gas-phase reaction NiCl2(NMe3) → NiCl2 + NMe3
functional: PBE0-D3(BJ)
Ni-N bond distance to the departing ligand in the reactant complex: 2.042 angstrom
total Mayer-Wiberg bond order to the leaving ligand: 0.32
reciprocal of the compliance constant of the bond that breaks: 121 N/m
q_Bader(leaving ligand) in the reactant: 0.18 e
electronic dissociation energy with fragments kept at their geometries in the reactant: 166 kJ/mol